{"formula": "Mg3Y2Cu", "sg": "R-3m", "case": "Ca substituting for Y, 1 in 8", "xc": "r2SCAN+SOC", "DOS within ~0.4 eV of E_F [states/eV per atom]": 0.776}